Computed values

Compound	Space group	Case	Functional	50th-percentile optical transition energy [eV]
SnZnY2O6	No. 12	at p = 2.5 GPa	DFT-PBEsol	8.153